DFT results

We ran optB86b-vdW on a 4-layer stack of GaSe in AbbA BccB CbbC BccB stacking (sites lettered from the bottom, anions in capitals) (remark: not checked against measurements; sensitive to the choice of valence shells) and found that its interlayer distance between the facing atomic planes of layers 1 and 2 from the bottom is 3.209 angstrom, its interlayer distance between the facing atomic planes of layers 2 and 3 from the bottom is 3.244 angstrom and its interlayer distance between the facing atomic planes of layers 3 and 4 from the bottom is 3.251 angstrom.